crystal & space group & system & functional & remark & result \\
\hline
NiAl & Pm-3m & Cr on Ni's site & PBEsol on r2SCAN geometries & not checked against measurements & Cr impurity formation energy, referenced to bulk Cr and bulk Ni 1.92 eV \\
germanium (111), monolayer hydrogen-terminated (one H per top Ge atom), after 7.2 H per nm² are replaced by chlorine & - & reaction H(surface) + HCl(g) → Cl(surface) + H2(g), 1.25 nm² cell & r2SCAN+rVV10 & this method missed its lab check on metals & integral reaction energy at this coverage, averaged from zero coverage -0.63 eV; average ΔE of reaction over the coverage range from 4.8 per nm² to the present coverage -0.54 eV \\
borosilicate glass with four B to 15 Si (modelled as Si30B8O72) & - & reaction B-O + HCl → B-Cl + H-O of one molecule with one B-O bond, at one 1.36 Å bond picked for a low transition state, with the attacked B bonded to 3 O, and the leaving O to 1 B and 1 Si at an angle of 138° to the bond & r2SCAN on r2SCAN+rVV10 geometries & barely checked against measurements; the glass is a bond-switching model; probably about 0.2 eV too low, to judge by coupled cluster on molecules; the attacked bond doesn't fully break & saddle-point energy (isolated molecule + pristine glass taken as zero) 0.75 eV; activation energy relative to the molecule's lowest-energy state next to the bond 0.95 eV \\
N2H4* → NH2NH* + H* on acac-precovered Ir(111) (1.9 acac/nm²) & - & 1.61 nm² cell, acac: acetylacetonate & optB88-vdW//rev-vdW-DF2 & the same calculation in rev-vdW-DF2 missed its lab check on clean surfaces' barriers & forward activation barrier from the adsorbed reactant 0.76 eV; reverse activation barrier from the separately adsorbed products 0.75 eV \\